Calculated properties

MgCd5S4Se2 (space group Pmm2, orthorhombic)
functional: DFT (r2SCAN)
formation energy per atom: -0.93 eV per atom